Calculations on titanite-type CaGe2O5 (C2/c, monoclinic) (+2.4% biaxial (100) strain at constant perpendicular cell length) with DFT-HSE06 yield a theoretical band gap of 4.00 eV.
With DFT-PBEsol, we obtain for ordered Cs0.5Rb0.5CdSb0.5As0.5 (P1, triclinic) a theoretical band gap of 0.00 eV.
With GW (G₀W₀@PBE), we obtain for RbBrCl2 (R-3m) (+2% biaxial strain in the (0001) plane) a theoretical band gap of 5.09 eV.
With DFT-HSE06, we obtain for Y3LuS4Te2 (P-1) (P-1 order with 43% unlike pairs) a theoretical band gap of 2.58 eV.
With DFT-r2SCAN, we obtain for NaScSSe (R3m) a theoretical band gap of 1.75 eV.
Calculations on ordered KTa0.5Nb0.5O3 (Cm, monoclinic) (+2% axial strain in the [001] direction) with GW (G₀W₀@r²SCAN) yield a theoretical band gap of 3.41 eV. Experiment gives unstrained KTa0.5Nb0.5O3 (alloy) a band gap of 3.6 eV.
Calculations on Li2GeTe3 (Cm, monoclinic) (Cm site ordering) with DFT-HSE06 yield a theoretical band gap of 0.81 eV.
Calculations on C17H22B10 (P-1, triclinic) with PBE0 yield a theoretical band gap of 3.46 eV.
Calculations on NiAgCu6 (P2/m, monoclinic) (pressurized to 2.5 GPa) with HSEsol+SOC yield a theoretical band gap of 0.00 eV.
Calculations on NaCrSe2 (R-3m, rhombohedral) with DFT-HSE06 yield a theoretical band gap of 1.54 eV.
With PBEsol+DMFT, we obtain for Pd2Ni2In2BiSb (Pm, monoclinic) a theoretical band gap of 0.00 eV.
With DFT (LDA), we obtain for ordered ScSbSe1.5Te1.5 (Pm, monoclinic) (pressurized to 4 GPa) a theoretical band gap of 0.29 eV.
With HSE06@PBE, we obtain for ordered In0.5Ga0.5P0.75As0.25 (Pm, monoclinic) ((001)-plane biaxial strain: +1.5%) a theoretical band gap of 0.84 eV.
With PBEsol+SOC, we obtain for Ta2NbWCo8 (P-4m2, tetragonal) a theoretical band gap of 0.00 eV.
With GW (G₀W₀@r²SCAN), we obtain for Cs2CaZn2S4 (C2/m, monoclinic) a theoretical band gap of 4.23 eV.
With DFT-HSE06, we obtain for TiMnTe4 (P-3m1, trigonal) a theoretical band gap of 0.00 eV.